Computed values

MgCuBi (F-43m), in the MgNiBi lattice
functional: DFT-PBE
density of states N(E) averaged over approximately E_F ± 0.2 eV: 0.177 states/eV per atom
average Fermi velocity: 8.342 10⁵ m/s

Si7C (P-43m), +5.4% shear strain between [110] and [001]
functional: DFT-PBE
density of states N(E) averaged over approximately E_F ± 0.2 eV: 0.073 states/eV per atom

RuW7 (Im-3m)
functional: DFT-PBEsol
density of states N(E) averaged over approximately E_F ± 0.2 eV: 0.689 states/eV per atom

Mn2FePtNi4 (Pmm2)
functional: DFT-PBE
density of states N(E) averaged over approximately E_F ± 0.2 eV: 1.034 states/eV per atom
spin polarisation near the Fermi level: 14.51 %
largest atomic spin magnetic moment: 3.476 μB

Co5Pd (Cm), ferromagnetic configuration
functional: DFT (LDA)
density of states N(E) averaged over approximately E_F ± 0.2 eV: 0.895 states/eV per atom
spin polarisation near the Fermi level: -65.01 %
largest atomic spin magnetic moment: 1.651 μB

Be5Zn (P6/mmm), on the lattice of Be5Sc
functional: vdW-DF-cx
density of states N(E) averaged over approximately E_F ± 0.2 eV: 0.176 states/eV per atom

Nb3MoCrN5 (P3m1), at 9 GPa
functional: DFT (LDA)
density of states N(E) averaged over approximately E_F ± 0.2 eV: 0.432 states/eV per atom

RuCo (R-3m), shear strain of +5.4% between the [11-20] and [1-100] directions
functional: RPBE
remark: not the ground state
density of states N(E) averaged over approximately E_F ± 0.2 eV: 1.494 states/eV per atom
average Fermi velocity: 3.751 10⁵ m/s
spin polarisation near the Fermi level: -18.94 %
largest atomic spin magnetic moment: 1.404 μB
E_strain: 16.41 meV/atom
shear stress: 7.645 GPa